First-principles data

Formula & Symmetry & Theory & ρ$_{calc}$ [g/cm^3] & E$_{coh}$ per atom [eV atom⁻¹] & N(E$_F$) [per eV per atom] \\
\hline
Os$_3$IrB$_4$ & Pmm2, no. 25 & r2SCAN meta-GGA & 16.09 & 7.27 & 0.256 \\